[rVV10] C14H14N4O4 [P-1], +1.5% isotropic strain within the (001) plane (remark: doubtful): mean electron mass = 3.37 m_e
[HSE03] FeCuBr2I2 [P1], -1% isotropic strain within the (001) plane: mean electron mass = 6.77 m_e
[r²SCAN+D3(BJ)] LiH3NBr [P2_1], lattice fixed to that of LiH3NI: mean electron mass = 0.47 m_e
[vdW-DF3-opt2] HfCa2O4 [I4/mmm]: mean electron mass = 0.47 m_e
[HSE06] SbNO [I2_12_12_1]: mean electron mass = 0.46 m_e
[vdW-DF2] SiBr3 [R-3] (remark: doubtful): mean electron mass = 1.12 m_e
[r²SCAN+D3(BJ)] C7H4Cl2O [P2_1], -1.5% isotropic strain within the (001) plane: mean electron mass = 2.97 m_e
[r²SCAN] MnCa2S3 [P-3m1], lattice fixed to that of Ca2MgS3: mean electron mass = 0.49 m_e
[r²SCAN+D3(BJ)] TiPt2S6 [R-3]: mean electron mass = 1.44 m_e
[LDA] C5H6IN3O2 [P212121], at 0.5 GPa: mean electron mass = 6.51 m_e
[HSE06+D3(BJ)] C6H7NO3 [P2_1/m]: mean electron mass = 2.58 m_e
[r²SCAN+rVV10] AuPS2 [Pm]: mean electron mass = 0.35 m_e
[PBEsol] wolframite-type GaTaO4 [P2/c], +3% biaxial strain in the (001) plane, other dimensions held: mean electron mass = 0.91 m_e
[r²SCAN] Ga5P3As2 [C2], -1% isotropic strain within the (010) plane (remark: doubtful): mean electron mass = 0.30 m_e
[r²SCAN+SOC] Ga3LuC3 [Cc]: mean electron mass = 0.59 m_e
[rVV10] CCl2F3I [Cmce], +1.2% uniaxial strain along [001] (remark: doubtful): mean electron mass = 3.18 m_e